DFT results

| Compound | System | Method | Remark | Al 2p3/2 binding energy shift relative to the substrate peak [eV] | Initial-state term of ΔEB(Al 2p3/2) relative to the substrate line [eV] | Relaxation contribution to the Al 2p3/2 chemical shift with respect to the substrate peak [eV] |
|---|---|---|---|---|---|---|
| bare non-crystalline Al2O3 | surface Al atom (bonded to 3 O, and to Br of the adsorbate; 0.1 Å below the adsorbate-free surface's top heavy atom) beside reacted HBr (split into Br (on Al) and H (on O)), surface concentration Γ = 0.90 nm⁻² | r2SCAN ΔSCF on r2SCAN+rVV10 geometries | its lab check passed, but had no case like this; one small patch, and a learned potential made the glass; other products may be lower | -0.10 | -0.26 | 0.16 |